Calculated properties

| Crystal | Space group | Method | Result |
|---|---|---|---|
| Sc₂AgGa₂ | P4/mbm | r²SCAN | resistivity times mean free path along worst axis 18.0 ×10⁻¹⁶ Ω m² |
| Ca2GeS4 | Pnma | r²SCAN+rVV10 | bulk over shear modulus 2.37; longitudinal sound speed 5.22 km/s; transverse sound speed 2.71 km/s; mean sound speed 3.03 km/s; Debye temperature 309 K; minimum lattice thermal conductivity 0.69 W/(m K) |
| Mg5Pd | P4/mmm | r²SCAN | interband ε2 (3 eV) 3.6; interband ε2 (5 eV) 1.6 |
| C₆H₁₂Cl₂GeSe₂ | Cmc2₁ | r²SCAN+rVV10 | density 2.35 g/cm³ |